CH2NH(a) → CHNH(a) + H(a) on the Mo(321) facet / harmonic transition-state theory on optB88-vdW//rev-vdW-DF2 (remark: the same calculation in rev-vdW-DF2 missed its lab check on barriers) / log₁₀ of the forward rate constant k_f (s⁻¹) at 200 °C 9.3 / log₁₀ of the forward rate constant k_f (s⁻¹) at 300 °C 10.0 / log₁₀ of the forward rate constant k_f (s⁻¹) at 400 °C 10.5 / log10 of the reverse rate constant in s⁻¹ at 300 °C, per site at unit coverages 5.1 / log₁₀ of the surface reaction probability per collision from the gas phase at 300 °C 0.0
splitting of Ir(CH2CHCH2)(CO)* into co-products Ir(CO)* and CH2CHCH2* on the (111) face of iridium / harmonic transition-state theory on RPBE//rev-vdW-DF2 / log₁₀ of the forward rate constant k_f (s⁻¹) at 200 °C 3.0 / log₁₀ of the forward rate constant k_f (s⁻¹) at 300 °C 4.6 / log₁₀ of the forward rate constant k_f (s⁻¹) at 400 °C 5.8 / log10 of the reverse rate constant in s⁻¹ at 300 °C, per site at unit coverages 8.3
surface reaction CH3CHC(O)CHCHC(ads) + O(ads) → CH2CHC(O)CHCHC(ads) + OH(ads) on Rh(211) / harmonic transition-state theory on rev-vdW-DF2 (remark: this method missed its lab check on barriers) / 200 °C forward rate constant per site at unit coverages, log10(k/s⁻¹) 0.3 / 300 °C forward rate constant per site at unit coverages, log10(k/s⁻¹) 2.4 / 400 °C forward rate constant per site at unit coverages, log10(k/s⁻¹) 3.8 / log10 of the reverse rate constant in s⁻¹ at 300 °C, per site at unit coverages -1.4
surface reaction CH2C(CH2)O(ads) + O(ads) → CH2C(CH)O(ads) + OH(ads) on Ru(10-15) / harmonic transition-state theory on rev-vdW-DF2 (remark: this method missed its lab check on barriers) / 200 °C forward rate constant per site at unit coverages, log10(k/s⁻¹) -3.2 / 300 °C forward rate constant per site at unit coverages, log10(k/s⁻¹) -0.4 / 400 °C forward rate constant per site at unit coverages, log10(k/s⁻¹) 1.7 / log10 of the reverse rate constant in s⁻¹ at 300 °C, per site at unit coverages 0.5